Computed values

Crystal & System & Functional & Remark & Result \\
\hline
bare CoSi2(111), ending in a Si-Co-Si trilayer & surface Si atom (bonded to 3 Co and 3 Si, and to S of the adsorbate; level with the adsorbate-free surface's top heavy atom) beside reacted SF4 (split into FS (on Co and Si) and 3 × F (on Si)), coverage 0.91 per nm² & PBEsol ΔSCF on r2SCAN+rVV10 geometries & its lab check passed, but had no case like this; other products may be lower & core-level Si 2p3/2 binding energy (from the Fermi level, calibrated to one measured line) 99.54 eV; core-level Si 2p3/2 binding-energy shift (relative to the substrate's own line) -0.03 eV \\
α-cristobalite SiO2(101) with 2.4 OSiMe3 and 2.4 OH per nm² & surface Si atom (bonded to O and 2 C, and to O of the adsorbate; 1.2 Å below the adsorbate-free surface's top heavy atom) beside reacted tBuCOOH (turned into C6H13O2 (with CH3 from the slab, on Si)), coverage 0.61 per nm² & r2SCAN ΔSCF on r2SCAN+rVV10 geometries & its lab check passed, but had no case like this; one of several forms of this termination; other products may be lower & core-level Si 2p3/2 binding energy (from the vacuum level of the adsorbate-free surface, calibrated to one measured line) 106.52 eV; core-level Si 2p3/2 binding-energy shift (relative to the substrate's own line) -1.32 eV; initial-state part of the Si 2p3/2 shift (relative to the substrate's own line) -1.10 eV; final-state (screening) part of the Si 2p3/2 shift (relative to the substrate's own line) -0.22 eV \\
bare (010) surface of NiSi (space group Pnma, b < a and b < c) & surface Si atom (bonded to 4 Ni and Si, and to F of the adsorbate; 0.1 Å above the adsorbate-free surface's top heavy atom; one of 2 alike) beside intact adsorbed MoF6, adsorbate coverage of 0.89 per nm² & PBEsol ΔSCF on r2SCAN+rVV10 geometries & its lab check passed, but had no case like this; the thin slab distorts; the surface is metastable, as it has a lower form; partly dissociated, with a bond stretched by over 18%; at best metastable, as a reacted form is lower & core-level Si 2p3/2 binding energy (from the Fermi level, calibrated to one measured line) 100.34 eV; core-level Si 2p3/2 binding-energy shift (relative to the substrate's own line) 0.57 eV \\
clean Si(100)-p(2×2) with buckled dimers & surface Si atom (bonded to 3 Si, and to O of the adsorbate; 0.4 Å below the adsorbate-free surface's top heavy atom) beside intact adsorbed hexafluoroacetylacetone (enol), adsorbate coverage of 0.85 per nm² & PBEsol ΔSCF on r2SCAN+rVV10 geometries & its lab check passed, but had no case like this & core-level Si 2p3/2 binding energy (from the vacuum level of the adsorbate-free surface, calibrated to one measured line) 105.10 eV; core-level Si 2p3/2 binding-energy shift (relative to the substrate's own line) 0.76 eV \\
β-Si3N4(0001) with 6.0 OH and 6.0 NH per nm² & Si atom (in C3H9Si; bonded to 3 C, and to O of the surface) of the adsorbed product of the step O-H* + SiMe3(NMe2) → O-SiMe3* + HNMe2, coverage 0.67 per nm² & HSE06 ΔSCF on r2SCAN+rVV10 geometries & its lab check passed, but had no case like this; the surface is metastable, as it has a lower form; the product may have lower forms & core-level Si 2p3/2 binding energy (from the vacuum level of the adsorbate-free surface, calibrated to one measured line) 106.53 eV; core-level Si 2p3/2 binding-energy shift (relative to the substrate's own line) -0.62 eV \\
clean TiN(100) & Si atom (bonded to C and 3 Cl, and to N of the surface) of intact adsorbed Si(nPr)Cl3, adsorbate coverage of 0.86 per nm² & RPBE ΔSCF on r2SCAN+rVV10 geometries & its lab check passed, but had no case like this; at best metastable, as a reacted form is lower; a bond of the surface opens & core-level Si 2p3/2 binding energy (from the Fermi level, calibrated to one measured line) 102.31 eV \\
hydroxylated monoclinic HfO2(001), with 7.6 bridging OH per nm² & Si atom (in C3H9Si; bonded to 3 C, and to O of the surface) of reacted SiMe3Cl (split into C3H9Si (on O) and Cl (on Hf)), coverage 0.95 per nm² & r2SCAN ΔSCF on r2SCAN+rVV10 geometries & its lab check passed, but had no case like this; other products may be lower & core-level Si 2p3/2 binding energy (from the vacuum level of the adsorbate-free surface, calibrated to one measured line) 105.88 eV \\
0.5 ML O(3-fold hollow)/Mo(110)-(2×1) & Si atom (bonded to 4 H) of intact adsorbed SiH4, adsorbate coverage of 0.89 per nm² & PBEsol ΔSCF on r2SCAN+rVV10 geometries & its lab check passed, but had no case like this; at best metastable, as a reacted form is lower & core-level Si 2p3/2 binding energy (from the Fermi level, calibrated to one measured line) 100.33 eV \\
clean Ru(0001) surface & Si atom (in ClSi; bonded to Cl, and to 3 Ru of the surface) of reacted SiCl2 (split into ClSi (on Ru) and Cl (on Ru)), adsorbate coverage of 0.99 per nm² & PBEsol ΔSCF on r2SCAN+rVV10 geometries & its lab check passed, but had no case like this; other products may be lower & core-level Si 2p3/2 binding energy (from the Fermi level, calibrated to one measured line) 99.51 eV \\
gaseous methoxytrimethylsilane (SiMe3(OMe)) & Si atom (bonded to O and 3 C), isolated molecule & r2SCAN ΔSCF on r2SCAN+rVV10 geometries & - & core-level Si 2p3/2 binding energy (from the vacuum level, calibrated to one measured line) 106.32 eV; core-level Si 2p3/2 binding-energy shift (relative to Si bonded to 4 H in gaseous SiH4) -0.78 eV; initial-state part of the Si 2p3/2 shift (relative to Si bonded to 4 H in gaseous SiH4) -0.34 eV; final-state (screening) part of the Si 2p3/2 shift (relative to Si bonded to 4 H in gaseous SiH4) -0.44 eV \\